First-principles data

| Compound | Case | Functional | Remark | Result |
|---|---|---|---|---|
| an isolated pair of neutral Mg and Ca atoms | lowest electronic state found, relative to the separate atoms | scalar-relativistic LDA | not checked against measurements | potential energy of interaction with the atoms 0.4 Å apart 1112.1 eV; potential energy of interaction with the atoms 0.45 Å apart 805.1 eV; potential energy of interaction with the atoms 0.5 Å apart 591.5 eV; potential energy of interaction with the atoms 0.6 Å apart 340.4 eV; potential energy of interaction with the atoms 0.7 Å apart 213.2 eV; potential energy of interaction with the atoms 0.8 Å apart 143.6 eV |
| Si₄₄N₆₂H₂₆ model of a-SiN:H with 20% hydrogen content | reaction Si-H + H2 → Si-H + H2 of one molecule with one Si-H bond, min. found across such bonds | PBE0-D3(BJ) on r²SCAN+rVV10 geometries | barely checked against measurements; the glass is a bond-switching model; probably about 0.2 eV too low, to judge by coupled cluster on molecules | barrier height ΔE‡ relative to the infinitely separated molecule and glass 1.60 eV |